An O atom (bonded to 1 In, 2 Ga and 1 Zn; 2.49 Å from the defect) at an O vacancy holding one H (charge -1; as H on metal; the missing O was bonded to 3 Ga; nearest metals Ga at 1.9 Å, Ga at 2.4 Å, Ga at 2.5 Å, Ga at 2.7 Å and Zn at 3.4 Å) in a-InGaZnO4 model prepared by cooling at 3 K/ps was studied in r²SCAN (remark: not checked against measurements; a learned potential made the glass; it may ionize in a larger cell; metals trap two of the electrons, and in HSE06 such forms are almost never as stable as charge +1; without the cell's charged background, about 0.2 eV higher per unit of positive charge; with the core hole its sign may differ), where its initial-state ΔBE(O 1s) vs. the O mean in the defect-free film equals 0.28 eV and its initial-state oxygen 1s core-electron binding energy minus that of the same atom without the defect equals 0.36 eV.